Calculated properties

We ran r2SCAN+rVV10 on K2BaI4 in I-42d and found that its V/N is 41.0 Å3/atom. We ran r2SCAN+U fit to orders, mean field on BaFe$_2$O$_4$ in No. 162 (transition: Néel) and found that its mean-field T_N from exchange constants fitted to magnetic orderings is 1317 K. We ran r²SCAN on NaMnVO$_4$ in No. 63 and found that its density ρ is 3.72 g/cc, its formation energy ΔE$_{cp}$ relative to the most competing phases is 5 meV/atom and its E$_{coh}$ is 5.29 eV per atom. When NaCu$_3$Nb$_4$O$_{12}$ in No. 204 is calculated with r²SCAN, the density ρ is 5.88 g/cc, the E$_{coh}$ is 5.89 eV per atom and the electronic DOS g(E$_F$) is 0.07 per eV per atom. When ScOs$_2$B$_3$ in No. 63 is calculated with r²SCAN, the ΔH$_f$ is -0.57 eV per atom. When ZrWC$_2$ in No. 166 (nonmagnetic calculation) is calculated with GGA-PBE, the ΔH$_f$ is -0.41 eV per atom. We ran r²SCAN on Ba3Hg2Cd6Zn4 in I4/mmm and found that its magnetic moment is 0.00 μB/atom. When NaLa$_2$CoO$_6$ in No. 14 is calculated with GGA-PBE, the V/N is 12.8 Å3/atom. When HgSe in No. 84 is calculated with HSE, the theoretical minimum vertical gap between the valence and conduction bands is 0.30 eV. As measured, HgSe (F-43m) has a band gap of 0.0 eV (zero-gap material). We ran GGA-PBEsol on Cu$_2$MnAl Heusler alloy in No. 225 and found that its largest atomic magnetic moment is 3.24 Bohr magnetons, its saturation magnetisation μ_0M_s is 0.80 T, its Fermi-level spin polarization magnitude is 3 % and its E(lowest non-FM order) − E(FM) is 119 meV per magnetic atom. In the lab, it shows an ordered moment of 4 μB (Heusler, for Mn) and a saturation magnetisation of 0.912 T (0 K). When Hg3AlF6 in R-3m is calculated with r²SCAN, the V/N is 17.3 Å3/atom. We ran r²SCAN on La$_4$Ga$_9$Ge in No. 38 and found that its ΔH$_f$ is -0.72 eV per atom. When MnWCl$_5$ in No. 3 is calculated with r2SCAN+U, the density ρ is 3.64 g/cc and the formation energy ΔE$_{cp}$ relative to the most competing phases is 66 meV/atom. When K2Cu3PSe in R3m is calculated with HSE, the theoretical minimum vertical gap between the valence and conduction bands is 2.58 eV and the density ρ is 3.17 g/cc. We ran r2SCAN+U on Fe5O6 in P-1 and found that its V/N is 10.7 Å3/atom. When LaTh$_2$H$_6$ in No. 164 is calculated with r2SCAN+rVV10, the shear modulus of elasticity is 32 GPa and the elastic modulus is 85 GPa.